Simulation summary

trigonal Sb3Al3N2As4 in P3m1, no. 156 was studied in DFT-PBEsol, where its average volume per atom equals 22.3 Å^3/atom.